Simulation summary

When C₉H₁₄Br₄ (P1̄, no. 2) is calculated with r2SCAN+rVV10, the nearest neighbours (C–H) is 1.09 Å, the nearest neighbours (C–C) is 1.51 Å and the nearest neighbours (C–Br) is 1.96 Å.
When MgZnGaAl2 (I4mm) is calculated with r²SCAN, the nearest neighbours (Zn–Ga) is 2.38 Å, the nearest neighbours (Zn–Al) is 2.56 Å and the nearest neighbours (Mg–Zn) is 3.03 Å.
When Mg₂HgCdSe₄ (I4̄2m, no. 121) is calculated with r2SCAN+rVV10, the nearest neighbours (Mg–Se) is 2.56 Å, the nearest neighbours (Cd–Se) is 2.64 Å and the nearest neighbours (Hg–Se) is 2.67 Å.
We ran r2SCAN+rVV10 on C₁₉H₁₂ClF₃O₃ (P1̄, no. 2) and found that its nearest neighbours (H–O) is 1.02 Å, its nearest neighbours (C–H) is 1.07 Å, its nearest neighbours (C–C) is 1.20 Å, its nearest neighbours (C–O) is 1.26 Å, its nearest neighbours (C–F) is 1.34 Å and its nearest neighbours (C–Cl) is 1.74 Å.
We ran r²SCAN on Ca₃NiPd₂Pt₆ (R3̄m, no. 166) and found that its nearest neighbours (Ni–Pt) is 2.56 Å, its nearest neighbours (Pd–Pt) is 2.72 Å, its nearest neighbours (Ca–Pt) is 3.02 Å and its nearest neighbours (Ca–Pd) is 3.09 Å.
We ran r²SCAN on ZrRh₅In₄ (P4/mmm, no. 123) and found that its nearest neighbours (Zr–Rh) is 2.77 Å and its nearest neighbours (Rh–In) is 2.78 Å.
When Pd₈Zn₂Se (Immm, no. 71) is calculated with r²SCAN, the nearest neighbours (Pd–Se) is 2.42 Å, the nearest neighbours (Pd–Zn) is 2.66 Å and the nearest neighbours (Pd–Pd) is 2.68 Å.
We ran r²SCAN on CaLaRu₂Si₄ (Pm, no. 6) and found that its nearest neighbours (Ru–Si) is 2.36 Å, its nearest neighbours (Ca–Si) is 2.98 Å and its nearest neighbours (La–Si) is 3.07 Å.
We ran r²SCAN on Rb₄AgZn₃F₁₂ (Im3̄m, no. 229) and found that its nearest neighbours (Zn–F) is 1.95 Å, its nearest neighbours (Ag–F) is 2.22 Å and its nearest neighbours (Rb–F) is 2.95 Å.
When RbLi₂TeCl (I4mm, no. 107) is calculated with r2SCAN+rVV10, the nearest neighbours (Li–Cl) is 2.57 Å, the nearest neighbours (Li–Te) is 2.66 Å and the nearest neighbours (Rb–Te) is 3.69 Å.
When PbSmInBr₆ (P3̄1c, no. 163) is calculated with r2SCAN+rVV10, the nearest neighbours (Sm–Br) is 2.86 Å, the nearest neighbours (Pb–Br) is 3.02 Å and the nearest neighbours (In–Br) is 3.24 Å.
We ran r²SCAN on BaYCu₂O₅ (P4/mmm, no. 123) and found that its nearest neighbours (Cu–O) is 1.96 Å, its nearest neighbours (Y–O) is 2.39 Å and its nearest neighbours (Ba–O) is 2.73 Å.